A loss peak (mostly the O-H stretch of OH bonded to Hf and Si) in the infrared difference spectrum (after less before, reacting groups only, field normal to the surface, 20 cm-1 line width) of the step Hf-O-H* + ZnEt2 → Hf-O-ZnEt* + C2H6 (earlier: HfCl4 binds at O-H and loses Cl as HCl, then H2O replaces the grafted group's Cl with OH, releasing HCl (three times)) on (101) surface of α-cristobalite SiO$_2$ with 4.9 Q³ silanols/nm² (1.6 nm² cell) was studied in r2SCAN+rVV10 (remark: such values missed their lab check in r2SCAN+rVV10; the product may have lower forms), where its harm. freq. equals 3693 cm⁻¹.